{"formula": "orthorhombic CdPt3O6", "sg": "Cmmm", "xc": "a calculation of effective masses (r2SCAN on HSE06's structure, without spin-orbit coupling)", "remark": "or more", "maximum eigenvalue of the hole effective-mass tensor [m_0]": 50}
{"formula": "orthorhombic ScSI", "sg": "Pmmn", "xc": "r²SCAN", "maximum eigenvalue of the hole effective-mass tensor [m_0]": 1.22, "valence-band DOS effective mass [m_0]": 0.61, "splitting between the top two valence bands at the VBM [eV]": 0.37, "closest approach in energy of the top valence band to the next lower band around the VBM [eV]": 0.30}
{"formula": "ZrIrSb", "sg": "F-43m", "xc": "r2SCAN+rVV10", "maximum eigenvalue of the hole effective-mass tensor [m_0]": 0.59, "splitting between the top two valence bands at the VBM [eV]": 0.00, "smallest vertical gap to the next band up among states near the conduction band edge [eV]": 0.11, "closest approach in energy of the top valence band to the next lower band around the VBM [eV]": 0.00, "larger of the average electron and hole effective masses [m_0]": 0.59}
{"formula": "rhombohedral Cs2Sn2O3", "sg": "R-3m", "xc": "r2SCAN+rVV10", "maximum eigenvalue of the hole effective-mass tensor [m_0]": 0.31, "splitting between the top two valence bands at the VBM [eV]": 2.18, "smallest vertical gap to the next band up among states near the conduction band edge [eV]": 0.00, "closest approach in energy of the top valence band to the next lower band around the VBM [eV]": 2.09, "larger of the average electron and hole effective masses [m_0]": 0.43}
{"formula": "Ag3RhNb2S6", "sg": "R-3m", "xc": "r²SCAN", "remark": "or more", "maximum eigenvalue of the hole effective-mass tensor [m_0]": 50}
{"formula": "monoclinic SnWO4", "sg": "C2/c", "xc": "r²SCAN", "maximum eigenvalue of the hole effective-mass tensor [m_0]": 2.39, "splitting between the top two valence bands at the VBM [eV]": 1.18, "smallest vertical gap to the next band up among states near the conduction band edge [eV]": 0.10, "closest approach in energy of the top valence band to the next lower band around the VBM [eV]": 0.68}
{"formula": "orthorhombic ThSe2", "sg": "Pnma", "xc": "r2SCAN+rVV10", "maximum eigenvalue of the hole effective-mass tensor [m_0]": 0.94, "splitting between the top two valence bands at the VBM [eV]": 0.13, "smallest vertical gap to the next band up among states near the conduction band edge [eV]": 0.64, "closest approach in energy of the top valence band to the next lower band around the VBM [eV]": 0.04, "larger of the average electron and hole effective masses [m_0]": 0.74}
{"formula": "tetragonal Sr4Bi2O", "sg": "I4/mmm", "xc": "r2SCAN+rVV10", "maximum eigenvalue of the hole effective-mass tensor [m_0]": 1.33, "splitting between the top two valence bands at the VBM [eV]": 0.00, "smallest vertical gap to the next band up among states near the conduction band edge [eV]": 0.31, "closest approach in energy of the top valence band to the next lower band around the VBM [eV]": 0.00, "larger of the average electron and hole effective masses [m_0]": 0.41}
{"formula": "cubic Tl2HfBr6", "sg": "Fm-3m", "xc": "r2SCAN+rVV10", "maximum eigenvalue of the hole effective-mass tensor [m_0]": 1.29, "splitting between the top two valence bands at the VBM [eV]": 0.49, "smallest vertical gap to the next band up among states near the conduction band edge [eV]": 0.00, "closest approach in energy of the top valence band to the next lower band around the VBM [eV]": 0.00, "larger of the average electron and hole effective masses [m_0]": 1.61, "⟨m*⟩(heavier carrier)/⟨m*⟩(lighter carrier)": 1.25}
{"formula": "tetragonal Ag2HgI4", "xc": "r2SCAN+rVV10", "maximum eigenvalue of the hole effective-mass tensor [m_0]": 0.91, "splitting between the top two valence bands at the VBM [eV]": 0.00, "smallest vertical gap to the next band up among states near the conduction band edge [eV]": 2.13, "closest approach in energy of the top valence band to the next lower band around the VBM [eV]": 0.00, "maximum electron or hole effective mass over all directions [m_0]": 0.91, "greater of the density-of-states masses mde and mdh [m_0]": 1.77}
{"formula": "orthorhombic Mn3SeS2", "sg": "Imm2", "xc": "r2SCAN+rVV10", "remark": "or more", "maximum eigenvalue of the hole effective-mass tensor [m_0]": 50}
{"formula": "orthorhombic CsSnI2Cl", "sg": "Pnma", "xc": "r2SCAN+rVV10", "maximum eigenvalue of the hole effective-mass tensor [m_0]": 4.73, "splitting between the top two valence bands at the VBM [eV]": 0.09, "smallest vertical gap to the next band up among states near the conduction band edge [eV]": 0.00, "closest approach in energy of the top valence band to the next lower band around the VBM [eV]": 0.00, "abs(Ec↑ − Ec↓) [eV]": 0.00, "abs(Ev↑ − Ev↓) [eV]": 0.00}